Computed values

DD-RSH-CAM + a hydrogenic model with r2SCAN's band mass predicts that substitutional Al on the Zn site (AlZn) in ZnSe (remark: this method missed its lab check) has a (+/0) defect level above the top of the valence band of 3.06 eV and a (+/0) defect level below the bottom of the conduction band of 0.02 eV. As measured, ZnSe (F-43m) has a defect level below the conduction band of 0.026 eV (for Al, donor, optical) and a defect level below the conduction band of 26.3 meV (for Al, donor, Zn site).